Simulation summary

K<sub>2</sub>ThO<sub>3</sub> in P6<sub>3</sub>/mcm by r2SCAN -> net magnetic moment μ 0.0 μB/atom
Ta<sub>4</sub>ReOs<sub>3</sub> in Im-3m by PBE -> net magnetic moment μ 0.0 μB/atom
CsCr2Br7 in Fdd2 by PBE -> net magnetic moment μ 0.6 μB/atom
SrP<sub>2</sub> in P2<sub>1</sub>/c by r2SCAN -> net magnetic moment μ 0.0 μB/atom
Th(TeO<sub>3</sub>)<sub>2</sub> in P2<sub>1</sub>/c by r2SCAN -> net magnetic moment μ 0.0 μB/atom
LiFe<sub>3</sub>O<sub>5</sub> in P1 by r2SCAN -> net magnetic moment μ 0.0 μB/atom
tetragonal LiLuF<sub>4</sub> by PBE -> net magnetic moment μ 0.0 μB/atom
CsRbAu<sub>2</sub> in P6<sub>3</sub>/mmc by PBE -> net magnetic moment μ 0.0 μB/atom
Cs<sub>3</sub>Mo<sub>2</sub>Br<sub>9</sub> in R3m by r²SCAN+rVV10 -> net magnetic moment μ 0.0 μB/atom
K3LuV2O8 in P-3m1 by r2SCAN -> net magnetic moment μ 0.0 μB/atom
NbMoBe4 in P-3m1 by r2SCAN -> net magnetic moment μ 0.0 μB/atom
SrTeO<sub>2</sub>F<sub>4</sub> in P2<sub>1</sub>/m by r2SCAN -> net magnetic moment μ 0.0 μB/atom
BaCu<sub>2</sub>O<sub>2</sub> in C222 by PBEsol -> net magnetic moment μ 0.0 μB/atom
Ba<sub>3</sub>Bi<sub>3</sub>CrO<sub>3</sub> in P6<sub>3</sub>/mmc by r2SCAN -> net magnetic moment μ 0.0 μB/atom
Sr<sub>2</sub>ZnSb<sub>2</sub> in Pmma by r²SCAN+rVV10 -> net magnetic moment μ 0.0 μB/atom
Ti<sub>2</sub>RuH<sub>2</sub> in I4/mmm by r2SCAN -> net magnetic moment μ 0.0 μB/atom
Mn2NiAl in Pmma by PBE -> net magnetic moment μ 0.0 μB/atom
LiNiRuF<sub>6</sub> in R3 by r²SCAN+rVV10 -> net magnetic moment μ 0.3 μB/atom
Eu<sub>3</sub>Pd<sub>4</sub>Si<sub>4</sub> in Immm by r2SCAN -> net magnetic moment μ 0.0 μB/atom
Al(CN<sub>2</sub>)(NH<sub>2</sub>) in Ima2 by PBE -> net magnetic moment μ 0.0 μB/atom
MgFeS<sub>2</sub> in R-3m by r2SCAN -> net magnetic moment μ 0.0 μB/atom
CuFeCl<sub>4</sub> in C2/c by r²SCAN+U -> net magnetic moment μ 0.8 μB/atom
Ti6InBi in Pm-3 by PBE -> net magnetic moment μ 0.1 μB/atom
K<sub>4</sub>Ti<sub>2</sub>Ta<sub>2</sub>O<sub>11</sub> in R-3m by r2SCAN -> net magnetic moment μ 0.0 μB/atom